Computed values

At the r2SCAN+U level, CoFeO(PO4) (#62) shows a largest atomic moment of 3.90 μB, a magnetisation of 0.00 T and a lead of parallel spins over the best other order of -73 meV per magnetic atom.

According to DFT (r2SCAN), the cesium potassium nickel oxide Cs2K2NiO4 (#59) (remark: the magnetic order is undecided) has a largest atomic moment of 1.96 μB, a magnetisation of 0.24 T and a lead of parallel spins over the best other order of 0.7 meV per magnetic atom.

According to r2SCAN+rVV10, the titanium palladium arsenide TiPdAs (#189) has a largest atomic moment of 0.77 μB, a magnetisation of 0.00 T, a size of the spin polarisation at Fermi level of 0.0 % and a lead of parallel spins over the best other order of -31 meV per magnetic atom.

At the r2SCAN+U level, the lanthanum magnesium cobalt oxide La2MgCoO6 (#14) (remark: the magnetic order is undecided) shows a largest atomic moment of 2.34 μB, a magnetisation of 0.29 T and a lead of parallel spins over the best other order of 0.0 meV per magnetic atom.

According to DFT (r2SCAN), MnCo2B (I-4) has a largest atomic moment of 2.98 μB, a magnetisation of 1.81 T, a size of the spin polarisation at Fermi level of 38 % and a lead of parallel spins over the best other order of 22 meV per magnetic atom.

According to r2SCAN+rVV10, the manganese chromium sulfide Mn4CrS5 (#20) has a largest atomic moment of 4.13 μB, a magnetisation of 0.00 T and a lead of parallel spins over the best other order of -184 meV per magnetic atom.

According to DFT (r2SCAN), the barium hafnium tungsten oxide Ba2HfWO6 (#225) has a largest atomic moment of 0.74 μB, a magnetisation of 0.00 T, a size of the spin polarisation at Fermi level of 0.0 % and a lead of parallel spins over the best other order of -72 meV per magnetic atom.

At the DFT (r2SCAN) level, the manganese cobalt boride Mn3Co5B2 (#127) (remark: the magnetic order is undecided) shows a largest atomic moment of 3.37 μB, a magnetisation of 1.43 T, a size of the spin polarisation at Fermi level of 42 % and a lead of parallel spins over the best other order of 45 meV per magnetic atom.